DFT results

orthorhombic Hg2Rb (Imma, No. 74)
functional: r2SCAN, from the Fermi surface
⟨ω_p⟩: 3.47 eV

monoclinic Zr2SiSb3 (P21/m, No. 11)
functional: PBEsol, from the Fermi surface
⟨ω_p⟩: 2.87 eV